Computed values

At the PET-OMat-S (machine-learned potential) level, In_i^0 in Ag9In2Bi in P4/mmm, no. 123 (pure-element reservoirs, 24-atom supercell) (remark: doubtful: the cell, or its vacuum, may be too small for this result) shows a formation energy E_f of 1.50 eV. At the PET-OMAD-S (machine-learned potential) level, NaMg2InSe4 in Ama2, no. 40 shows a heat of formation of -0.95 eV/atom. At the DFT (r2SCAN) level, an Ag2PbBr4(110) slab in C2/m, no. 12 (4.2-Å-thick slab) shows an electron affinity χ of 4.59 eV. According to r²SCAN+SOC, In_P^0 in In4PAs2Sb in P-42m, no. 111 (pure-element reservoirs, 32-atom supercell) (remark: doubtful: it includes the strain energy of another functional's geometry) has a formation energy E_f of 1.95 eV. According to hybrid DFT (HSE06), Ge_Al in Pd2CuAl4 in P4/mmm, no. 123 (sublattice concentration 1/16) has a substitution energy of 0.93 eV. According to rev-vdW-DF2, Ga substituting for In (site 1 of 2) in InSb in Cmcm (16.7% Ga) has a DOS within ~0.4 eV of EF of 0.416 states/eV per atom. According to MACE-MPA-0 (machine-learned potential), SnGe2Si3C2 in Cm, no. 8 (remark: doubtful: it relaxed to a cell whose proportions differ from the given one's by over 8%) has a shear modulus (VRH average) of 29.30 GPa, an E_VRH of 79.85 GPa, a highest Γ-point phonon frequency of the simulation cell of 536.9 cm^-1, an alloy formation enthalpy from the Pmm2 parent compounds Ge3Si3C2 and Sn3Si3C2 of 18.21 meV per atom, an isotropic Poisson ratio (VRH) of 0.363 and an empirical-model Hv of 4.424 GPa. According to vdW-DF-C09, a neutral Rh-on-Ca antisite in Ca2Rh3P in R-3m (24-atom cell, from the pure elements) (remark: doubtful: it includes the strain energy of another functional's geometry) has a formation energy E_f of 2.51 eV.